First-principles data

[r2SCAN] intermetallic Mg3CuZn5 in P-3m1: width of the photon-energy range with indefinite permittivity = 0.00 eV, CIE 1976 a,b chroma = 3, CIELAB lightness = 89, a* value = 1, color coordinate b* = -3, plasma energy (minimum over polarisation directions) = 6.29 eV
[HSE06] HgAl2S4 in I-4: total magnetic moment per atom = 0.00 μ_B/atom
[r2SCAN] intermetallic TiTc2 in I4/mmm: Fermi speed = 5.43 10⁵ m/s
[r2SCAN] lithium hexafluorogallate in C2/m: ρ = 3.43 g/cm3, cohesive energy = 4.34 eV per atom
[r2SCAN] Ti4C3N in Pm-3m: mean atomic volume = 9.9 Å3/atom
[r²SCAN, of the electrons alone, at long wavelengths] Na2PtS2 in Immm: linear birefringence = 0.928, optical index n = 2.419
[r2SCAN] rubidium barium scandium hydride RbBaScH6 in P-6: r2SCAN electronic dielectric constant = 4.43
[r2SCAN] C2H in P-3m1: total magnetic moment per atom = 0.00 μ_B/atom
[anisotropic Eliashberg theory in PBEsol] intermetallic MoRu2Be in Fm-3m: T_c obtained by solving the anisotropic Eliashberg equations = 0.0 K
[HSE06] Zr(SeO3)F2 in Pnma: calculated band gap E_g = 5.79 eV
[r2SCAN] barium palladium silicide BaPdSi3 in I4mm: formation energy from the elements = -0.50 eV per atom
[HSE06] Pb3IBrF4 in I4mm: calculated E_g (direct) = 3.48 eV
[HSE06] zinc dichloride in R3: calculated E_g (direct) = 5.77 eV
[r2SCAN] intermetallic CaAgZn in Pnma: solar absorptance of a flat surface = 27 %, localised surface plasmon Q factor (−ε_1/ε_2) for 350 nm light = 1.19, R at 350 nm = 58 %, daylight transmittance at a film thickness of 10 nm = 31 %, polarization-dependent reflectance difference (350 nm) = 22 points, ratio of the second-largest to the largest principal plasma energy = 0.82
[r2SCAN] strontium germanide Sr5Ge3 in I4/mcm: total magnetic moment per atom = 0.00 μ_B/atom
[r²SCAN+rVV10] thallium magnesium chloride in Pnma: wavenumber of the softest optical phonon = 23 cm^-1, wavenumber of the highest vibrational mode at the Brillouin zone center with TO–LO splitting = 340 cm^-1, total hyperbolic bandwidth = 32 cm^-1, lowest polar transverse optical phonon frequency ω_TO = 34 cm^-1
[r2SCAN] lithium rhodium beryllium phosphide Li2RhBeP2 in P-4m2: ρ = 3.84 g/cm3, energy relative to competing phases = 163 meV atom⁻¹, cohesive energy = 3.81 eV per atom, density of states at the Fermi level = 0.43 per eV per atom
[r²SCAN, for the best-conducting or the mean polarisation] intermetallic Pd4ZnAl3 in R3: lowest plasmon energy for the electric field along the most conductive direction or averaged over directions = 18.02 eV
[r2SCAN] Na2PbHgTe4 in I-42m: ρ = 6.30 g/cm3, energy relative to competing phases = 119 meV atom⁻¹, cohesive energy = 2.31 eV per atom, density of states at the Fermi level = 0.10 per eV per atom
[PBEsol] intermetallic NiCu4Al2 in R-3m: mean atomic volume = 11.8 Å3/atom
[r²SCAN+rVV10] intermetallic CuHg2 in P4/mmm: formation energy from the elements = 0.08 eV per atom
[PBEsol] intermetallic YCdPb in I4/mmm: ρ = 8.89 g/cm3, density of states at the Fermi level = 0.32 per eV per atom
[PBEsol] yttrium monotelluride in Pm-3m, wavelength: 532, thickness: 10: plasma energy (minimum over polarisation directions) = 4.31 eV, R at 532 nm = 35 %, localised surface plasmon Q factor (−ε_1/ε_2) for 532 nm light = 0.00, CIELAB lightness = 65, a* value = -1, color coordinate b* = -2
[r2SCAN] silver iron selenide AgFeSe2 in Pmc21: total magnetic moment per atom = 0.00 μ_B/atom